1. CH2C(C)CH2* dissociation to CH2C(C)CH* + H* at the (10-15) surface of ruthenium: harmonic transition-state theory on r2SCAN+rVV10//rev-vdW-DF2 (remark: the same calculation in rev-vdW-DF2 missed its lab check on barriers) log10 k_f(200 °C) in s⁻¹ 1.4, log10 k_f(300 °C) in s⁻¹ 3.5, log10 k_f(400 °C) in s⁻¹ 5.0, log10 of the reverse reaction rate per site in s⁻¹ at unit coverages and 300 °C 7.0
2. the reaction MoCp(CO)2(NO)* + H* → Mo(CO)2(NO)* + CpH* on Mo(110) precovered with 4.6 H per nm², 1.75 nm² cell: harmonic transition-state theory on r2SCAN+rVV10//rev-vdW-DF2 (remark: the same calculation in rev-vdW-DF2 missed its lab check on clean surfaces' barriers; the barrier may be too high, as the path starts above the reactants' lowest state; the path may rise further; only an estimate, as no saddle converged; may be too fast, as any rise to the separated fragments isn't counted; further bonds break past the saddle) log10 of the forward rate coefficient in s⁻¹ per surface site at 200 °C, for unit coverages of the reactants -23.9, log10 of the forward rate coefficient in s⁻¹ per surface site at 300 °C, for unit coverages of the reactants -17.0, log10 of the forward rate coefficient in s⁻¹ per surface site at 400 °C, for unit coverages of the reactants -12.1